Simulation summary

Task: estimate the PBEsol+DMFT result for InVO4 (Cmcm).
Answer: calculated VBM–CBM gap 3.91 eV

Q: What does r²SCAN give for ZrNbP (I4/mmm)?
A: The lowest ω_opt(Γ) (< 0 if imaginary) is 132.7 cm^-1.

Task: estimate the r²SCAN+SOC result for monoclinic ZnGePSb (Cm).
Answer: density of electronic states g(E) within roughly 0.4 eV on either side of the Fermi level 0.048 states/eV per atom

Q: What does revM11 give for rhombohedral InAl₅P₆ (R3)?
A: The calculated VBM–CBM gap is 7.01 eV.

Q: What does r²SCAN give for Mg2Nb2S7 (C2/m)?
A: The lowest ω_opt(Γ) (< 0 if imaginary) is -107.7 cm^-1.

Task: estimate the AM05 result for hexagonal ScCo₃B₂ (P6/mmm).
Answer: calculated VBM–CBM gap 0.00 eV

Q: What does r²SCAN give for tetragonal ZrHfPt (P4/nmm)?
A: The volume per atom is 19.6 A^3/atom.

Q: What does PBEsol give for MgZn3Te4 (P-43m)?
A: The formation enthalpy is -0.49 eV atom⁻¹.